Compound; Symmetry; Functional; V/N [Å³ per atom]
In4NPAs2; No. 38; PET-MAD-S 1.6 (machine-learned potential); 24